Computed values

TiMo2GaC2 in P63/mmc, neutral Ga-on-C antisite defect, calculated in a cell of 48 atoms by HSE06 -> density of states within about 0.4 eV of the Fermi level 0.316 states/eV per atom
ordered In0.75Ga0.25As0.25P0.25Sb0.5 in Amm2 by GAM -> bulk modulus 38 GPa
Ga7Al3 in P-1 by r2SCAN -> lattice constant a 2.882 Å, lattice constant b 5.708 Å, lattice constant c 10.54 Å
Hf4Cu11Ni in Cm by r2SCAN -> mean distance from Ni to its 12 nearest neighbours 2.676 Å, mean distance from Cu to its 12 nearest neighbours 2.691 Å
TiV2 in P63/mmc by PBEsol -> bulk modulus 161 GPa
MgHfZn in P4/nmm by BEEF-vdW -> lowest optical phonon at the zone centre (negative if imaginary) 85.64 cm⁻¹
Ca2NbN3(001) surface in C2/c, 10.5 Å thin film by PBEsol -> ionization potential 3.64 eV
Sc4InAlN6 in P3m1, Hg on the In site, 1/4 substitution by HSE06 (remark: doubtful: it includes the strain energy of another functional's geometry) -> substitution energy 4.22 eV
CuCd2InS4 in I-42m by PBEsol -> volume 22.6 Å³ per atom
BaCuBiSe3(010) surface in P21/m, 6.2 Å thin film by AM05 -> electron affinity 3.10 eV
TiMoNi4Si9 in Cm, neutral Ni self-interstitial, 45-atom simulation cell, with respect to the elemental phases by HSE06 (remark: doubtful: it includes the strain energy of another functional's geometry) -> formation energy -0.71 eV
La3Pd, film, in (100) orientation,, thickness of about 7 Å, with substitution of the outermost La by Ce by PBEsol -> net magnetic moment 0.19 μB per atom